| crystal | theory | remark | result |
|---|---|---|---|
| in-layer S_int in 2H-WS2 (free-standing monolayer, ε_xx = ε_yy = +2%) | r2SCAN+rVV10 | the same atoms are lower as another defect; not checked against measurements | formation enthalpy of the neutral defect relative to α-S 5.73 eV; defect formation energy in the neutral charge state, W-rich limit 6.98 eV; defect formation energy in the neutral charge state, S-rich limit 5.73 eV |
| S-site CO substitutional in a freestanding trigonal-prismatic (2H) MoS2 monolayer | rev-vdW-DF2 | a lower bound, as the guest's own compounds aren't counted; not checked against measurements | neutral formation energy, Mo-rich, with C from graphite and O from O2 gas -0.23 eV; neutral formation energy, S-rich, with C from graphite and O from O2 gas 1.11 eV |